First-principles data

At the vdW-DF-C09 level, ordered Bi4Se0.5S2.5 (C2/m) shows a calculated band gap of 0.00 eV.
According to TPSS, Rh3Pb2S2 (R-3m) (+1.6% biaxial strain in the (0001) plane, other dimensions held) has a calculated band gap of 0.00 eV.
At the r2SCAN meta-GGA level, In5GaSb6 (P3m1) (at 8 GPa) (remark: doubtful: the gap is so narrow that the bands may be crossed or inverted) shows a calculated band gap of 0.02 eV.
According to HSE06 hybrid DFT, Hg4SSe2Te (P-4m2) (remark: doubtful: the k-mesh, or the interpolation on it, may be too coarse) has a calculated band gap of 0.16 eV.